Computed values

When Zn3Mg2Ba2 [C2/m, No. 12] is calculated with r²SCAN, the stiffness matrix element C44 is 18.2 GPa, the stiffness matrix element C55 is 13.1 GPa, the stiffness matrix element C66 is 18.6 GPa, the stiffness matrix element C15 is 7.5 GPa, the stiffness matrix element C25 is -1.0 GPa and the stiffness matrix element C35 is -5.0 GPa.

When ZnNi6Zr2 [C2/m, No. 12] is calculated with r²SCAN, the stiffness matrix element C11 is 305 GPa, the stiffness matrix element C12 is 130 GPa, the stiffness matrix element C13 is 116 GPa, the stiffness matrix element C22 is 304 GPa, the stiffness matrix element C23 is 117 GPa and the stiffness matrix element C33 is 316 GPa.